Computed values

[HSE06] Pt2Cu (P-1), neutral Cu vacancy (next to 2 Cu and 10 Pt), 36-atom cell, Pt-rich (remark: doubtful: it includes the strain energy of another functional's geometry): energy of formation = 0.97 eV
[PBEsol] GeSi7 (P-4m2, tetragonal), neutral vacancy on the Ge sublattice, 64-atom cell, Ge-rich: energy of formation = 3.32 eV
[r2SCAN] Ag3AuCu2Ga4 (Amm2) (remark: doubtful: the cell and its end members may not have kept one structure): mixing energy relative to Ag2CuGa2 and Au2CuGa2 in the I4mm structure = -6.618 meV atom⁻¹
[MACE-MPA-0 (machine-learned potential)] Ni2Pt3Fe (P-1, triclinic): volume = 13.8 Å³/atom
[HSE06+D3(BJ)] V3Te2 (I4/mmm, tetragonal), neutral vacancy on the vanadium sublattice (9-fold site), 25-atom cell: near-Fermi-level density of states (DOS, window half-width ≈ 0.4 eV) = 0.513 states/eV per atom
[vdW-DF3-opt2] gallium niobate (I4_1md, tetragonal), (110) surface, 7.0 Å film (remark: doubtful: it includes the strain energy of another functional's geometry): surface energy per unit area = 1.07 J m⁻²
[HSE12s] NiCoLaAs2 (Cmme, orthorhombic): near-Fermi-level density of states (DOS, window half-width ≈ 0.4 eV) = 0.352 states/eV per atom
[HSE06] NiRh4Ir4 (I4/mmm, tetragonal), (110) surface, 11.3 Å film: vacuum work function = 5.30 eV
[r2SCAN+D3(BJ)-ATM] Sr2GeAsSb (P-1, triclinic), (010) surface, 14.0 Å film: surface energy per unit area = 0.37 J m⁻²
[PBEsol] Ni2YbSi2 (I4/mmm, tetragonal), Pt replacing Ni, 1 in 10 (remark: doubtful: the average over energy may be far from the value at the Fermi level itself, and can even change the other way): near-Fermi-level density of states (DOS, window half-width ≈ 0.4 eV) = 2.476 states/eV per atom
[HSE06] Mo5W4Nb (P4/mmm, tetragonal): near-Fermi-level density of states (DOS, window half-width ≈ 0.2 eV) = 0.475 states/eV per atom
[PBEsol] MgCr2Te4 (I41/amd), Ti substituting for Cr, 1 in 8 (remark: doubtful: the moment doesn't fit the electron count, so bands are partly filled on this k-mesh): total spin magnetic moment of the cell = 21.89 Bohr magnetons, largest local magnetic moment (spin contribution) = 3.147 Bohr magnetons